Simulation summary

At the DD-r2SCAN level, N incorporated on the O sublattice (N(O)) in orthorhombic hafnium dioxide (HfO2) (Pca21, orthorhombic) (O site, CN = 3 (Hf), d_avg = 2.10 Å, M = 1 μB (q = 0), 0 μB (q = -1), metastable at q = -1) (remark: such barriers missed their lab check, and real ones can be far lower) shows a classical capture barrier from the configuration-coordinate curves (electron capture at charge 0) of 1.72 eV, a Marcus capture barrier (electron capture at charge 0) of 1.54 eV, a classical capture barrier from the configuration-coordinate curves (hole capture at charge -1) of 0.55 eV and a Marcus capture barrier (hole capture at charge -1) of 0.49 eV. At the r²SCAN level, the C-vacancy pair (C(Al)–V(O)) in alpha-aluminium oxide (overall spin moment 0 μB when the defect charge is +3, 1 μB when it is +2, metastable arrangement when it is +2) (remark: it has rearranged away from the named sites; one charge is never the lowest (negative U); an unsure charge correction; from an extrapolated curve; such barriers missed their lab check, and real ones can be far lower) shows a classical capture barrier from the configuration-coordinate curves (electron capture at charge +3) of 1.63 eV.